DFT results

crystal  space group  theory  remark  result
KSbBr4  C2/m  PBEsol+D3  doubtful  mean electron effective mass 0.61 electron masses
InS  P63/mmc  GLLB-SC  -  hole mass (harmonic mean over directions) 0.464 m_e